Simulation summary

unsupported 6-cation-layer (111) slab cleaved from ferroelectric o-Hf₀.₅Zr₀.₅O₂ (Pca21), polar axis c, Hf and Zr in alternate planes, with 1 × (OH⁻ added on the positive face and H⁺ added on the negative face), doped with 2 Gd for Hf and 1 O vacancy per 45 Å² cell, dopants in the middle layers / one-shot HSE06 on r2SCAN+rVV10 orbitals and geometries (remark: not checked against measurements; the doped film is only metastable) / energy of solution of bixbyite Gd₂O₃ with formation of monoclinic HfO₂: 0.207 eV per Gd
free-standing (001) slab of antipolar orthorhombic (Pbca) ZrO₂ with 6 cation layers, indexed on a 10.1 × 5.3 × 5.1 Å cell, bare, doped with 2 Gd for Zr and 1 O vacancy per 53 Å² cell, dopants in the outermost cation layer / one-shot HSE06 on r2SCAN+rVV10 orbitals and geometries (remark: not checked against measurements; includes a lasting rearrangement of the host) / energy of solution of bixbyite Gd₂O₃ with formation of monoclinic ZrO₂: -0.298 eV per Gd